Computed values

formula  method  remark  valence band offset E_v(film) − E_v(substrate) [eV]  conduction band offset E_c(film) − E_c(substrate) [eV]
BAs(110) (F-43m) on RuSi(110) (P213)  r²SCAN+rVV10 with HSE06 band edges  -  -0.397  0.661
Fd-3m Ge(100) on I4/mmm Ca2ZnN2(001)  r²SCAN+rVV10 with HSE06 band edges  -  0.543  -0.385
Fm-3m NaCl(100) on Cmce Ba5Sb4(100)  r²SCAN+rVV10 with HSE06 band edges  -  -4.51  1.46
R-3m RbSmS2(0001) on P63/mmc MoTe2(0001)  r²SCAN+rVV10 with HSE06 band edges  4f levels left out  0.709  2.59
CaO2(001) (I4/mmm) on NaRhO2(0001) (R-3m)  r²SCAN+rVV10 with HSE06 band edges  -  -2.83  -0.970
La2O3(0001) (P-3m1) on K2PdCl6(111) (Fm-3m)  r²SCAN+rVV10 with HSE06 band edges  -  1.15  4.28
AgScO2(0001) (R-3m) on CdAs2(110) (I4122)  r²SCAN+rVV10 with HSE06 band edges  -  -0.509  2.10
ZnSe(111)A (F-43m) on Bi2Se3(0001) (R-3m)  r²SCAN+rVV10 with HSE06 band edges  -  0.672  2.79
Cu2O(111) (Pn-3m) on AlN(10-10) (P63mc)  r²SCAN+rVV10 with HSE06 band edges  -  1.37  -2.32
HfO2(001) (P42/nmc) on MgV2O6(10-1) (C2/m)  r²SCAN+rVV10 with HSE06 band edges  -  -0.0324  2.29
In2Ge2O7(010) (C2/m) on CuInS2(101) (I-42d)  r²SCAN+rVV10 with HSE06 band edges  -  -2.91  -0.225
F-43m LiZnN(110) on F-43m GaAs(110)  r²SCAN+rVV10 with HSE06 band edges  -  -0.748  -0.155
HfO2(100) (P42/nmc) on Si2N2O(110) (Cmc21), lattice match 2  r²SCAN+rVV10 with HSE06 band edges  -  -0.820  -1.17
GeAsSe(001) (Pnna) on LuNbO4(010) (C2/c)  r²SCAN+rVV10 with HSE06 band edges  -  2.31  -0.616
GaSb(110) (F-43m) on La2Zr2O7(110) (Fd-3m)  r²SCAN+rVV10 with HSE06 band edges  -  3.34  -1.60
P213 FeSi(110) on Fm-3m ZrO2(110)  r²SCAN+rVV10 with HSE06 band edges  -  3.05  -0.487